DFT results

The B-Fe pair (B_{Ga}–Fe_{Ga}) in wurtzite gallium mononitride (charge +1, spin 3, about C1 symmetry, nucleus: Ga with 4 N at 1.94 to 1.96 Å, 3.18 Å from the atom with the most spin) was studied in DFT-HSE06 (remark: a state with opposed spins is lower; not HSE06's ground state), where its quadrupole coupling eQVzz/h of ⁶⁹Ga equals 5.65 MHz, its field-gradient asymmetry η equals 0.70, its net spin on the atom (in its Voronoi cell) equals 0.009 electrons, its net s spin on the atom (in its PAW sphere) equals 0.002 electrons, its net p spin on the atom (in its PAW sphere) equals 0.005 electrons and its net d spin on the atom (in its PAW sphere) equals 0.004 electrons.